DFT results

Formula & Symmetry & Case & Method & Remark & Result \\
\hline
a-SiO$_2$ (F coverage: 4.1 nm⁻²) & - & (cyclopentadienyl)tris(dimethylamido)hafnium adsorbed, 1.45 nm² cell & HSE06-D3(BJ)//r2SCAN+rVV10 & not checked against measurements; one patch of a glass that a learned potential made; the slab has a lower form & ΔE$_{ads}$ for the molecularly adsorbed state (negative = stable) -0.90 eV \\
amorphous oxide with a metal composition of In:Ga:Zn = 4:1:1 & - & In atom (bonded to 6 O; 2.46 Å from the defect) at interstitial H (charge -1; as a hydroxyl; nearest metals In at 2.3 Å, Zn at 2.4 Å, In at 2.5 Å, Zn at 2.5 Å and In at 2.7 Å) & DFT-r2SCAN & such values missed their lab check, which had only other elements; a learned potential made the glass; it may ionize in a larger cell; metals trap two of the electrons, and in HSE06 such forms are almost never as stable as charge +1 & ¹¹⁵In nuclear quadrupole coupling constant (C_Q) 262 MHz; EFG asymmetry parameter η 0.45 \\
V_O + H near the interface of a-SiO$_2$ on a-InGaZnO$_4$ (model 2) & - & 1.7 Å into the amorphous SiO2 from interface 1 & HISS & one site in one model; includes a wider rearrangement of the stack; the passivant doesn't stay bonded at the defect; an unsure charge correction; not checked against measurements & energy required to remove the H atom to a free atom, with the Fermi level at the VBM of amorphous InGaZnO$_4$ 6.32 eV; E$_b$(H) at E$_F$ = midgap of a-InGaZnO$_4$ (vs. free H atom, E$_b$ > 0 means bound) 4.55 eV \\
the fcc Rh(111) / 4 atomic planes of rock-salt TaN(001) / fcc Rh(111) junction & - & listed from the bottom up, matched at 15:10:15 surface cells, strained by up to 2.2%, each crystal's close-packed rows turned from the last one's by 4° then 4°, the two leads twinned & RPBE & the same calculation in r2SCAN missed its lab check; an idealized interface & W$_{adh}$ (TaN/upper Rh) 3.19 J m-2 \\
amorphous oxide with a metal composition of In:Ga:Zn = 1:2:1 & - & O atom (bonded to 2 Ga and 1 Zn; 3.31 Å from the defect) at an O vacancy (charge +2; the missing O was bonded to 1 Ga and 3 Zn; nearest metals Zn at 2.2 Å, Zn at 2.4 Å, Ga at 2.7 Å, Zn at 2.9 Å and In at 3.5 Å) & DFT-r2SCAN & such values missed their lab check; a learned potential made the glass & ¹⁷O C_Q 4.73 MHz; EFG asymmetry parameter η 0.45 \\
m-ZrO$_2$ (011) slab in vacuum (P21/c, 8 cation layers) & - & at +3% biaxial strain, bare & r2SCAN+rVV10 & not checked against measurements & cation layer 1–2 spacing (surface layer = 1, avg. of both sides) 1.157 Å; cation layer 2–3 spacing (surface layer = 1, avg. of both sides) 2.300 Å; cation layer 3–4 spacing (surface layer = 1, avg. of both sides) 1.412 Å; cation layer 4–5 spacing (surface layer = 1, avg. of both sides) 2.183 Å \\
bare AlN(10-10) & - & Cl atom (bonded to Mo) of intact adsorbed MoO2Cl2, coverage 1.08 per nm² & r2SCAN on r2SCAN+rVV10 geometries & partly dissociated, with a bond stretched by over 18%; at best metastable, as a reacted form is lower; less sure, as electrons probably drifted into a level that the hole pulls down & q$_{Bader}$(Cl) with the core hole (hole charge included) 0.12 e; adsorbate Bader electron gain in the core-hole state (overstates charge transfer) 0.35 \\
a 5-atom Mg cluster on W(110) & - & lowest form found, unreacted with the surface & RPBE & the same calculation in r2SCAN+rVV10 missed its lab check & energy per atom to break the cluster up completely into isolated adatoms on the surface 0.10 eV; detachment energy of one atom to an isolated adatom 0.20 eV; energy per atom above the bulk-metal reference -0.53 eV; E$_b$ = (E$_{slab}$ + n E$_{atom}$ − E$_{cluster}$/slab)/n 1.86 eV; dissociation energy into adsorbed 3-atom and 2-atom clusters 0.24 eV \\
amorphous InGaZnO4 (cooled at 3 K/ps) & - & O atom (bonded to 1 In, 1 Ga and 1 Zn; 3.23 Å from the defect) at interstitial H (charge -1; as H on metal; nearest metals In at 1.8 Å, Zn at 1.9 Å, Zn at 2.1 Å, Zn at 2.3 Å and In at 3.2 Å) & DFT-r2SCAN & such values missed their lab check; a learned potential made the glass; usually not the lowest form at this charge; includes a lasting rearrangement of the glass & ¹⁷O C_Q 3.29 MHz; EFG asymmetry parameter η 0.11 \\
the gas-phase reaction Bi(NEtMe)3 → Bi(NHMe)(NEtMe)2 + C2H4 & - & - & transition-state theory on ωB97M-V//PBE0-D3(BJ) & not checked against measurements & decadic logarithm of k∞ in s⁻¹ at a temperature of 200 °C -15.5; decadic logarithm of k∞ in s⁻¹ at a temperature of 300 °C -10.5; decadic logarithm of k∞ in s⁻¹ at a temperature of 400 °C -7.0 \\
h-BN & P6$_3$/mmc, hexagonal & substitutional Ru on the B site, in the growth that favours it most, with chemical potentials relative to the elements of 0 eV for Ru and -1.77 eV for B & r2SCAN+rVV10 with HSE06 band edges & not converged with the cell's size; the defect may not keep this charge in a larger cell; an unsure finite-size correction; not checked against measurements & defect formation energy of the +3 charge state for E$_F$ at the valence band edge 4.76 eV \\
Ta at the coincidence heterointerface of Cu(111) on Si-terminated 3C-SiC(111) & - & one solute atom per 0.72 nm², matched at 13:9 surface cells, rotated by 13.9°, SiC strained by -1.4% and -1.4% & DFT-PBEsol & not checked against measurements; an idealized interface, with no sites tried inside the SiC & min E$_{seg}$ vs. substitutional solute in bulk Cu (E$_{seg}$ < 0: segregation favored) -1.03 eV \\
amorphous TiO$_2$ surface bearing 4.1 OH groups per nm² & - & reaction O-H* + HfCl4 → O-HfCl3* + HCl at a full inhibitor layer of 3-hexyne (bound by hexyne + H* → C6H11*; 2.7 per nm²), 1.46 nm² cell, gas at 10 Pa & transition-state theory on rev-vdW-DF2//r2SCAN+rVV10 & not checked against measurements; a higher saddle may lie on the way; an unconfirmed saddle; one patch of a glass that a learned potential made; the rate leaves out the wait in a deeper state, so may be far too fast; with estimated vibrations & Arrhenius activation energy of the reaction from the adsorbed state at 250 °C 0.81 eV; base-10 logarithm of the unimolecular rate constant from the adsorbed state in s⁻¹ at 250 °C 5.3; log10 of the rate constant of the reverse reaction in s⁻¹ at 250 °C 12.7; log10 of the reactive sticking coefficient at 250 °C 0.0 \\
Co & P6$_3$/mmc, hexagonal & under a constant hydrostatic pressure of 8 GPa & RPBE & - & unit cell dimension a 2.486 Å; c lattice constant 4.019 Å \\
platinum cluster containing 2 atoms, supported on iridium(111) & - & lowest flat-lying form & r2SCAN+rVV10 & - & d$_{min}$(Pt-Pt) in the cluster 2.66 Å; distance to the nearest surface Ir atom 2.54 Å; net Bader charge of the cluster -0.29 e; μ$_{spin}$(cluster), Hirshfeld 0.0 μ_B; adhesion energy from a single-point free-cluster reference at the supported geometry (positive if bound) 7.83 eV \\
chlorinated monoclinic HfO2(-111), with 2.3 terminal Cl and 6.9 bridging Cl per nm² & - & one impact of a neutral 25 eV Ar atom, incident along the normal, aimed at a point 0.1 Å from the highest atom, which is Cl, on a line that passes 0.07 Å from Cl 2.1 Å above the top and 0.70 Å from Hf 0.2 Å below the top, slab at 0 K & r2SCAN+rVV10 on r2SCAN geometries & not checked against measurements; one trajectory, not a mean & permanent energy change of the relaxed substrate and any sputtered or scattered species at rest, referenced to the unbombarded substrate and free projectile 1.85 eV \\
Si$_3$Ge in the P-4m2 structure with 12.5% Bi occupancy of the Ge sublattice (1.5×10²¹ cm⁻³) & - & ordered alloy, periodic array of neutral dopants, at the undoped r2SCAN lattice, no spin-orbit coupling & HSE06 on r2SCAN geometries & this method missed its lab check; the sampled k-points may miss some valleys & optical mass m$_{opt}$ with the donors replaced by host atoms and jellium at the same free-electron count 0.438 m0; Drude plasma frequency of the pristine host with the same electron concentration and a uniform compensating background 2.18 eV \\
pair of neutral K and Ge atoms in vacuum & - & lowest electronic state found, head-on collision, by centre-of-mass energy & scalar-relativistic MP2 & not checked against measurements & classical turning point at 1000 eV 0.523 Å; classical turning point at 3000 eV 0.3515 Å \\
gas-phase electron collision with CH₂FCH=CH₂ that yields a singly charged atomic hydrogen cation, neutral CH₂FCHCH and 2 free electrons & - & parent molecule: 3-fluoropropene & CCSD(T)//ωB97X-D3(BJ) & - & 0 K thermochemical limit for the reaction 18.34 eV \\
Li$_5$Ni$_3$N$_3$ & P-62m, hexagonal & - & RPBE & - & unit cell dimension a 6.6441 Å; c lattice constant 3.4885 Å \\
wurtzite GaN & P63mc & Li on Ga's site, net spin 2 μB at charge 0 and 1 μB at charge -1 & DFT-HSE06 & - & generalised configuration coordinate offset ΔQ between the 0 and -1 charge states 1.74 amu^½ Å; maximum ionic displacement between the 0 and -1 charge states 0.16 Å \\
CF2 adsorbed on bare NiAl(110) & - & coverage 1.08 per nm², intact & rev-vdW-DF2 & at best metastable, as a reacted form is lower in r2SCAN+rVV10 & shortest bond length between an C atom of the adsorbate and an Ni atom of the surface 1.80 Å \\
ordered Hf$_{0.5}$Zr$_{0.5}$O$_2$ & Pc, monoclinic & substitutional Mg on the Hf site, an ordered alloy, in its lowest form at each charge & DFT-r2SCAN & not checked against measurements & relaxation volume (charge state -1, electron reservoir at the VBM) 1.1 Å3; ΔV$_{rel}$ (q = -1, E$_F$ = E$_C$) -1.0 Å3 \\
Cu & Fm-3m, cubic & substitutional W-F pair (both on Cu sites), 108-site supercell, 4.11 Å apart, on lattice sites 3.57 Å apart, sharing no host neighbours & DFT-r2SCAN & this method missed its lab check on indium's pairs in Cu and Ag & binding energy (positive for attraction) -0.014 eV \\